DFT results

crystal  space group  case  theory  remark  result  experiment
ferroelectric orthorhombic (Pca2_1) HfO₂ with 1.56% uncompensated oxygen vacancies (per O site)  -  Hf₃₂O₆₃ supercell, +2% biaxial strain in the (111) film plane  r²SCAN  not checked against measurements  unit-cell parameter a 5.292 angstrom; unit-cell dimension along the b axis 5.073 angstrom; c-axis length 5.084 angstrom  -
polar o-ZrO₂ co-doped on the cation sublattice with Si (6.25%) and Ce (6.25%)  -  cell and ions relaxed to zero stress, single Zr₂₈Si₂Ce₂O₆₄ SQS cell  LDA  not checked against measurements  unit-cell parameter a 5.221 angstrom; unit-cell dimension along the b axis 5.021 angstrom; c-axis length 5.032 angstrom  -
perovskite-structured BaTiO₃  -  coherently strained (001) film, biaxial ε∥ = -2%, P4mm symmetry, referred to pseudocubic axes with b ≥ a  LDA  not checked against measurements  cell parameter a 3.869 angstrom; length of lattice vector b 3.869 angstrom; cell length c 4.057 angstrom; formula unit volume Vfu 60.73 Å³; average inter-octahedral bond angle at the shared anions 174.0 °  -
titanium- and carbon-doped cubic rocksalt Al₀.₆₇Sc₀.₃₃N (2.08% of cation sites and 2.08% of anion sites, respectively)  -  cell and ions relaxed to zero stress, single Al₃₁Sc₁₆TiCN₄₇ SQS cell  r²SCAN  not checked against measurements  unit-cell parameter a 4.226 angstrom  -
CsCl-type ScRu  -  -  GGA-PBEsol  -  a-axis lattice constant 3.1671 angstrom  a = 3.203 Å (CsCl type)
ZrO₂ (Pca2₁) doped with Ti at 12.5% of the cation sublattice  -  (001) film, 0% epitaxial strain, one Zr₂₈Ti₄O₆₄ SQS supercell  GGA-PBEsol  not checked against measurements  unit-cell parameter a 5.241 angstrom; unit-cell dimension along the b axis 5.007 angstrom; c-axis length 5.044 angstrom  -
AlN (wurtzite), Mg content 8.33% and V content 4.17% of cation sites  -  cell and ions relaxed to zero stress, single Al₄₂Mg₄V₂N₄₈ SQS cell  LDA  not checked against measurements  unit-cell parameter a 3.113 angstrom; c-axis length 4.956 angstrom  -
cation-deficient rocksalt GaN with 18.8% Si and 6.25% compensating vacancies on the cation sublattice  -  cell and ions relaxed to zero stress, single Ga₃₆Si₉N₄₈ SQS cell  r²SCAN+rVV10  not checked against measurements  unit-cell parameter a 4.161 angstrom  -
rutile-structured TiO₂ with Ba-for-Ti and F-for-O substitutions (1 and 2, respectively, per 16-f.u. supercell)  -  minimum-energy configuration among those examined, no residual stress, sp. gr. P1, rutile parent-cell axes (a ≤ b)  GGA-PBEsol  not checked against measurements; the rutile cell is partly reconstructed; the rutile cell can't hold a distortion that may lower it  cell parameter a 4.667 angstrom; length of lattice vector b 4.670 angstrom; cell length c 3.019 angstrom; formula unit volume Vfu 32.89 Å³; largest departure of a unit-cell angle from 90° 1.2 °  -
sphalerite-structure GaN:(Zn,Hf) with 8.33 at.% Zn and 8.33 at.% Hf relative to all cations  -  cell and ions relaxed to zero stress, single Ga₄₀Zn₄Hf₄N₄₈ SQS cell  r²SCAN  not checked against measurements  unit-cell parameter a 4.544 angstrom  -
cubic rocksalt (B1) AlN with zinc and tantalum substituting 16.7% and 8.33% of the cations, respectively  -  cell and ions relaxed to zero stress, single Al₃₆Zn₈Ta₄N₄₈ SQS cell  r²SCAN  not checked against measurements  unit-cell parameter a 4.139 angstrom  -
polar o-Hf₀.₅Zr₀.₅O₂ with 6.25% of the cations replaced by Ca and 3.12% of the O sites left vacant as compensation  -  cell and ions relaxed to zero stress, single Hf₁₅Zr₁₅Ca₂O₆₂ SQS cell  GGA-PBEsol  not checked against measurements  unit-cell parameter a 5.249 angstrom; unit-cell dimension along the b axis 5.039 angstrom; c-axis length 5.097 angstrom  -
AlN  P6₃mc, no. 186  wurtzite phase  RPBE  -  a-axis lattice constant 3.146 angstrom; unit cell dimension c 5.045 angstrom  -
GaN (wurtzite), Mg content 8.33% and Zr content 8.33% of cation sites  -  cell and ions relaxed to zero stress, single Ga₄₀Mg₄Zr₄N₄₈ SQS cell  r²SCAN  not checked against measurements  unit-cell parameter a 3.239 angstrom; c-axis length 5.204 angstrom  -
polar o-Hf₀.₅Zr₀.₅O₂ with 12.5% of the cations replaced by Sc and 3.12% of the O sites left vacant as compensation  -  (111) film, 0% epitaxial strain, one Hf₁₄Zr₁₄Sc₄O₆₂ SQS supercell  r²SCAN  not checked against measurements  unit-cell parameter a 5.231 angstrom; unit-cell dimension along the b axis 5.059 angstrom; c-axis length 5.102 angstrom  -
L12 NbZn₃  -  -  RPBE  -  a-axis lattice constant 3.9755 angstrom  a = 3.932 Å (Cu3Au type)